DFT results

1T-ZrTe2 (P-3m1) / r2SCAN+rVV10 / share of sunlight that a flat surface absorbs 57 % / plasmonic quality −ε1/ε2 at 633 nm 0.25 / reflectance at 633 nm 49 % / transmittance of daylight through a film 10 nm thick 57 % / contrast of the reflectance between polarisations at 633 nm 31 points / mean ε2 of the transitions between bands from 800 to 2500 nm 15.0